DFT results

[RPBE ΔSCF on r²SCAN+rVV10 geometries] bare Co(0001), N atom (bonded to N) of intact adsorbed N2, coverage 1.19 per nm² (remark: not checked against measurements): N 1s XPS BE shift (ref. N bonded to N in N2 gas, adsorbate-free surface WF added) = -6.19 eV
[r²SCAN ΔSCF on r²SCAN+rVV10 geometries] amorphous InGaZnO4 with 6.9 OH per nm², N atom (in C4H12N2Sn; bonded to 2 C and Sn; one of 2 alike) of the adsorbed product of the step O-H* + O-Sn(NMe2)3* → (O)2Sn(NMe2)2* + HNMe2 (earlier: Sn(NMe2)4 binds at O-H and loses NMe2 as HNMe2), coverage 0.86 per nm² (remark: not checked against measurements; one small patch, and a learned potential made the glass; the surface is metastable, as it has a lower form; the product may have lower forms): N 1s core-level shift (CLS) referenced to N with 2 C and one Sn as bonded neighbors in the isolated Sn(NMe2)4 molecule = -1.00 eV, initial-state N 1s binding-energy shift vs. N bound to 2 C and Sn in gas-phase TDMASn = -0.26 eV, core-hole screening contribution to the nitrogen 1s shift relative to N bonded to 2 C and Sn in gaseous Sn(NMe2)4 = -0.74 eV
[RPBE ΔSCF on r²SCAN+rVV10 geometries] bare Ta(110), N atom (bonded to 2 H and C, and to Ta of the surface) of intact adsorbed aniline, coverage 0.81 per nm² (remark: not checked against measurements): core-level N 1s binding-energy shift (relative to N bonded to 2 H and C in gaseous aniline, after adding the adsorbate-free surface's work function) = 0.20 eV
[PBEsol ΔSCF on r²SCAN+rVV10 geometries] hydroxylated monoclinic ZrO2(-111), with 4.5 bridging OH per nm², N atom (in C11H24HfN3; bonded to H, 2 C and Hf; donating an H bond to O) of reacted HfCp(NMe2)3 (turned into C11H24HfN3 (with H from the slab, on O)), coverage 0.75 per nm² (remark: not checked against measurements; other products may be lower): N 1s core-level shift (CLS) vs. N bonded to 2 C and Hf in gas-phase CpHf(NMe2)3, averaged over 3 such atoms = 0.91 eV
[PBEsol ΔSCF on r²SCAN+rVV10 geometries] Si0.5Ge0.5(100)-(2×1), with one Cl on each dimer atom, N atom (in FN; bonded to F, and to Si and Ge of the surface) of reacted NF3 (split into FN (on Ge and Si), F (on Si) and F (on Ge)), coverage 0.82 per nm² (remark: not checked against measurements; one random arrangement of the alloy; other products may be lower; less sure, as electrons probably drifted into a level that the hole pulls down): ΔBE(N 1s) vs. gas-phase NF3 (reference N bonded to 3 F) = -9.39 eV
[PBEsol ΔSCF on r²SCAN+rVV10 geometries] (101)-oriented α-cristobalite SiO2 with a single-silanol surface concentration of 4.9 × 10¹⁴ cm⁻², N atom (in C12H31GaN3; bonded to 2 C and Ga; accepting an H bond from O) of reacted Ga(NEt2)3 (turned into C12H31GaN3 (with H from the slab, on O)), coverage 0.61 × 10¹⁴ cm⁻² (remark: not checked against measurements; other products may be lower): core-level N 1s binding-energy shift (relative to N bonded to 2 C and Ga in gaseous Ga(NEt2)3) = 0.52 eV
[PBEsol ΔSCF on r²SCAN+rVV10 geometries] hydroxylated β-Ga2O3(010), with 5.8 terminal OH and 5.8 bridging OH per nm², N atom (in C9H17N2Zr; bonded to 2 C and Zr) of the adsorbed product of the step O-H* + ZrCp(NMe2)3 → O-Zr(C5H5)(NMe2)2* + HNMe2, coverage 0.73 per nm² (remark: not checked against measurements; the product may have lower forms): N 1s BE shift relative to the average over 3 N atoms with 2 C and one Zr neighbor in free ZrCp(NMe2)3 molecules = -0.36 eV
[HSE06 ΔSCF on r²SCAN geometries] wurtzite AlN, nearest-neighbor v_N–Sc_Al pair, charge +1, atom: N with 3 Al at 1.87 to 1.88 Å and 1 Sc at 2.02 Å, 2.0 Å from the defect (remark: such values missed their lab check): N 1s BE shift vs. pristine crystal = 0.14 eV
[r²SCAN ΔSCF on r²SCAN+rVV10 geometries] bare (0001) face of beta-Si3N4, N atom (bonded to H, C and Si, and to Si of the surface; donating an H bond to N; N-C 1.51 Å, N-Si 2.17 Å, N-surface Si 1.74 Å) of intact adsorbed SiH2(NHtBu)2, coverage 0.67 × 10¹⁴ cm⁻² (remark: not checked against measurements; the surface is metastable, as it has a lower form; partly dissociated, with a bond stretched by over 18%; at best metastable, as a reacted form is lower): core-level N 1s binding-energy shift (relative to N bonded to H, C and Si in gaseous SiH2(NHtBu)2) = 0.28 eV, initial-state part of the N 1s shift (relative to N bonded to H, C and Si in gaseous SiH2(NHtBu)2) = 1.78 eV, final-state (screening) part of the N 1s shift (relative to N bonded to H, C and Si in gaseous SiH2(NHtBu)2) = -1.50 eV
[PBEsol ΔSCF on r²SCAN+rVV10 geometries] HfO2(-111) (monoclinic, hydroxylated, 2.3 terminal OH nm⁻² + 2.3 bridging OH nm⁻²), N atom (in C6H19N3OTa; bonded to 2 C and Ta; accepting an H bond from O; one of 2 alike) of the adsorbed product of the step O-Ta(NMe2)4* + H2O → O-Ta(NMe2)3(OH)* + HNMe2 (earlier: Ta(NMe2)5 binds at O-H and loses NMe2 as HNMe2), coverage 0.76 × 10¹⁴ cm⁻² (remark: not checked against measurements; the product may have lower forms): nitrogen 1s core-level binding-energy shift relative to N bonded to 2 C and Ta in gaseous Ta[N(CH3)2]5, mean of 5 atoms of this kind = 0.21 eV
[HSE06 ΔSCF] (111)Si/Si3N4 structure, N atom (bonded to 3 Si at 1.71 to 1.76 Å; 3.9 Å from the defect's centre; 4.3 Å into the amorphous Si3N4 from the interface) at an N vacancy (charge +1; 3.6 Å into the amorphous Si3N4 from the interface) in a stack (remark: atoms' shifts narrowly missed their lab check; one small model of the interface; atoms move off their sites): N 1s BE shift vs. the same atom without the defect = 0.86 eV
[HSE06 ΔSCF on r²SCAN+rVV10 geometries] clean Ge(100)-p(2×2) with buckled dimers, N atom (in C4H10N; bonded to 2 C, and to Ge of the surface) of the adsorbed product of the step SiH2(NEt2)2 → SiH2(NEt2)* + NEt2*, coverage 0.78 × 10¹⁴ cm⁻² (remark: not checked against measurements; the product may have lower forms): ΔE_B(N 1s) vs. N bonded to 2 C and Si in gas-phase SiH2(NEt2)2 = -1.14 eV
[HSE06 ΔSCF on r²SCAN+rVV10 geometries] bare GaN (10-10) substrate, N atom (in C4H13N2Si; bonded to 2 C and Si, and to Ga of the surface) of reacted SiH(NMe2)3 (split into C4H13N2Si (on Ga and N) and C2H6N (on Ga)), coverage 1.01 × 10¹⁴ cm⁻² (remark: not checked against measurements; other products may be lower): N 1s BE shift relative to N coordinated to 2 C and one Si in tris(dimethylamino)silane (TDMAS) vapor = 0.82 eV
[r²SCAN ΔSCF on HSE06 geometries] Al2SiO5/GaN(0001), N atom (bonded to 1 H at 1.01 Å and 3 Ga at 1.95 to 1.96 Å; bonded to the added H; 6.4 Å into the GaN from the interface at the N face (000-1) of GaN) at interstitial H (charge +1; 5.4 Å into the GaN from the interface at the N face (000-1) of GaN) in a stack (remark: atoms' shifts narrowly missed their lab check; one small model of the interface): N 1s BE shift vs. the same atom without the defect = 1.26 eV
[PBEsol ΔSCF on r²SCAN+rVV10 geometries] pristine tungsten (110) substrate, N atom (in H3N2; bonded to 2 H and N, and to W of the surface) of the adsorbed product of the step N2H4 → NHNH2* + H* (N2H4 dissociates at a bond to H), coverage 0.88 × 10¹⁴ cm⁻² (remark: not checked against measurements; the product may have lower forms): E_B(N 1s) + Φ(adsorbate-free surface) − E_B(N 1s, N bonded to 2 H and N in N2H4 gas) = -0.42 eV
[PBEsol ΔSCF on r²SCAN+rVV10 geometries] hydroxylated α-Al2O3(0001), with 15.3 bridging OH per nm², N atom (in a molecule with no bond to the surface; bonded to 2 H and C; accepting an H bond from O, donating an H bond to O) of intact adsorbed BuNH2, coverage 0.73 per nm² (remark: not checked against measurements): core-level N 1s binding-energy shift (relative to N bonded to 2 H and C in gaseous BuNH2) = -0.91 eV
[PBEsol ΔSCF on r²SCAN+rVV10 geometries] pristine molybdenum (110) substrate, N atom (bonded to O and Co, and to 3 Mo of the surface) of intact adsorbed Co(CO)3(NO), coverage 0.89 × 10¹⁴ cm⁻² (remark: not checked against measurements): N 1s CLS with the bare substrate's work function added, vs. gaseous Co(CO)3(NO) (N site bonded to O and Co) = -4.63 eV
[HSE06 ΔSCF] GaN capped with Si3N4 on its polar surfaces, N atom (bonded to 1 H at 1.02 Å and 2 Si at 1.69 to 1.72 Å; 2.8 Å from the defect's centre; 2.8 Å into the amorphous Si3N4 from the interface at the Ga face (0001) of GaN) at an N dangling bond (backed by two Si and one Ga) (charge -1; 1.1 Å into the amorphous Si3N4 from the interface at the Ga face (0001) of GaN) in a stack (remark: atoms' shifts narrowly missed their lab check; one small model of the interface): N 1s BE shift vs. the same atom without the defect = -0.82 eV
[PBEsol ΔSCF on HSE06 geometries] SiO2/Si3N4, N atom (bonded to 1 H at 1.01 Å and 2 Si at 1.70 Å; 3.1 Å from the defect's centre; 4.2 Å into the amorphous Si3N4 from the interface) at a Si dangling bond (backed by three N) with added Br (charge 0; 2.6 Å into the amorphous Si3N4 from the interface) in a stack (remark: atoms' shifts narrowly missed their lab check; one small model of the interface): ΔE_B(N 1s) referenced to the average line position inside the a-Si3N4 layer without the defect = 0.07 eV, ΔE_init(N 1s) relative to the mean binding energy inside defect-free a-Si3N4 = -0.39 eV, final-state contribution to the N 1s core-level shift relative to the mean line inside defect-free amorphous Si3N4 = 0.46 eV
[r²SCAN ΔSCF on r²SCAN+rVV10 geometries] pristine copper (100) substrate, N atom (bonded to O, and to 4 Cu of the surface) of intact adsorbed NO, coverage 0.99 × 10¹⁴ cm⁻² (remark: not checked against measurements): XPS chemical shift of N 1s vs. N bonded to 3 H in NH3(g) (adsorbate-free surface work function added) = -1.77 eV, N 1s binding-energy shift excluding final-state relaxation, with the pre-adsorption surface work function added (reference: N bonded to 3 H in gas-phase NH3) = 4.32 eV, final-state (FS) term of the N 1s CLS (ref. N bound to 3 H in NH3 gas, adsorbate-free surface WF added) = -6.09 eV